DFT results

Crystal, Symmetry, Method, Result
La₅Ti₅O₁₇, "Pnnm, orthorhombic", r2SCAN+U, average Bader charge of La 2.18 e; average Bader charge of Ti 2.30 e; average Bader charge of O -1.32 e
La₄NiGa, "C2/c, monoclinic", r2SCAN, average Bader charge of La 0.77 e; average Bader charge of Ni -1.37 e; average Bader charge of Ga -1.69 e
dihafnium silicide, "Pnma, orthorhombic", r2SCAN, average Bader charge of Hf 0.90 e; average Bader charge of Si -1.79 e
Y₂IrSn₂, "C2/m, monoclinic", r2SCAN, average Bader charge of Y 1.66 e; average Bader charge of Ir -1.92 e; average Bader charge of Sn -0.70 e
ScTaGa, "P4/nmm, tetragonal", r2SCAN, average Bader charge of Sc 1.54 e; average Bader charge of Ta 0.08 e; average Bader charge of Ga -1.62 e
Pd₂Ge₃, "Pnma, orthorhombic", r2SCAN, average Bader charge of Pd -0.46 e; average Bader charge of Ge 0.31 e
LaNiP, "P6₃/mmc, hexagonal", r2SCAN, average Bader charge of La 1.55 e; average Bader charge of Ni -0.33 e; average Bader charge of P -1.23 e
FrSbO₃, "R3̄, rhombohedral", r2SCAN+rVV10, average Bader charge of Fr 0.87 e; average Bader charge of Sb 3.02 e; average Bader charge of O -1.30 e
LaRhGa₅, "P4/mmm, tetragonal", r2SCAN, average Bader charge of La 1.26 e; average Bader charge of Rh -1.04 e; average Bader charge of Ga -0.04 e
SrPuH₂Cl₈, "C2/m, monoclinic", r2SCAN+rVV10, average Bader charge of Sr 1.64 e; average Bader charge of Pu 2.26 e; average Bader charge of H 0.40 e; average Bader charge of Cl -0.59 e
Cs₃SbSeS₃, "R3c, rhombohedral", r2SCAN+rVV10, average Bader charge of Cs 0.81 e; average Bader charge of Sb 1.53 e; average Bader charge of Se -0.86 e; average Bader charge of S -1.03 e
CaLa₂F₈, "C2/m, monoclinic", r2SCAN, average Bader charge of Ca 1.72 e; average Bader charge of La 2.39 e; average Bader charge of F -0.81 e
Sc₂Se, "P3̄m1, trigonal", r2SCAN, average Bader charge of Sc 0.77 e; average Bader charge of Se -1.54 e
TiNiIr₂, "P4/mmm, tetragonal", r2SCAN, average Bader charge of Ti 1.60 e; average Bader charge of Ni 0.01 e; average Bader charge of Ir -0.80 e
La₂Cu₄ZnSn, "P3̄m1, trigonal", r2SCAN, average Bader charge of La 1.41 e; average Bader charge of Cu -0.57 e; average Bader charge of Zn -0.13 e; average Bader charge of Sn -0.44 e
La₁₂In₃Al, "P4/mmm, tetragonal", r2SCAN, average Bader charge of La 0.57 e; average Bader charge of In -1.72 e; average Bader charge of Al -1.63 e
BaCa₂Rh, "Cmcm, orthorhombic", r2SCAN, average Bader charge of Ba 0.77 e; average Bader charge of Ca 0.89 e; average Bader charge of Rh -2.56 e
ScHfZr₁₄, "Amm2, orthorhombic", r2SCAN, average Bader charge of Sc 0.98 e; average Bader charge of Hf 0.05 e; average Bader charge of Zr -0.07 e
C₁₄H₁₅NO₂S, "P1̄, triclinic", r2SCAN+rVV10, average Bader charge of C -0.02 e; average Bader charge of H 0.09 e; average Bader charge of O -1.40 e; average Bader charge of N -1.40 e; average Bader charge of S 3.17 e
Pt₂ZrIn, "Fm3̄m, cubic", r2SCAN, average Bader charge of Pt -1.27 e; average Bader charge of Zr 1.85 e; average Bader charge of In 0.69 e
C16H10O10Zn2, P-1, r2SCAN+rVV10, average Bader charge of Zn 1.40 e; average Bader charge of H 0.30 e; average Bader charge of C 0.42 e; average Bader charge of O -1.26 e
Zr₂RhIrGe₂, "Pmc2₁, orthorhombic", r2SCAN, average Bader charge of Zr 1.64 e; average Bader charge of Rh -0.96 e; average Bader charge of Ir -1.39 e; average Bader charge of Ge -0.47 e
Os₂OBr₈, "C2/m, monoclinic", r2SCAN+rVV10, average Bader charge of Os 1.46 e; average Bader charge of O -0.83 e; average Bader charge of Br -0.26 e
Y₃MnInS₇, "P6₃, hexagonal", r2SCAN, average Bader charge of Y 2.06 e; average Bader charge of Mn 1.21 e; average Bader charge of In 1.35 e; average Bader charge of S -1.25 e
PdAsTe, "P2₁3, cubic", r2SCAN, average Bader charge of Pd -0.13 e; average Bader charge of As 0.04 e; average Bader charge of Te 0.09 e
YIr₂Ga₃, "Cmcm, orthorhombic", r2SCAN, average Bader charge of Y 1.74 e; average Bader charge of Ir -1.28 e; average Bader charge of Ga 0.27 e
Mg₅Au, "P6̄2m, hexagonal", r2SCAN, average Bader charge of Mg 1.30 e; average Bader charge of Au -4.10 e
C₁₄H₁₀BrN₃O₃S, "P1̄, triclinic", r2SCAN+rVV10, average Bader charge of C 0.19 e; average Bader charge of H 0.18 e; average Bader charge of O -0.73 e; average Bader charge of N -0.75 e; average Bader charge of S 0.04 e; average Bader charge of Br -0.07 e
MgPt₄In₃, "I4/mmm, tetragonal", r2SCAN, average Bader charge of Mg 1.64 e; average Bader charge of Pt -1.05 e; average Bader charge of In 0.86 e
Sc₂FeAl₄Si₂, "I4/mmm, tetragonal", r2SCAN, average Bader charge of Sc 1.49 e; average Bader charge of Fe -4.41 e; average Bader charge of Al 1.52 e; average Bader charge of Si -2.33 e
Li2MnSn3O8, R-3m, r2SCAN+U, average Bader charge of Li 0.91 e; average Bader charge of Mn 1.52 e; average Bader charge of Sn 2.50 e; average Bader charge of O -1.36 e
CrCo₂Ru, "P4/mmm, tetragonal", r2SCAN, average Bader charge of Cr 0.77 e; average Bader charge of Co -0.10 e; average Bader charge of Ru -0.58 e